Simulation summary

Task: estimate the PET-MAD-S 1.6 (machine-learned potential) result for Ag2CuSn (P21/m).
Answer: bulk modulus B 88 GPa